Calculated properties

wurtzite AlN (P63mc), Co on Al's site, net spin 4 μB at charge 0 and 3 μB at charge -1 by HSE (remark: from an extrapolated curve; such barriers missed their lab check, and real ones can be far lower) -> ΔEb for hole capture, q = -1 (classical, from potential energy curves along the configuration coordinate) 0.78 eV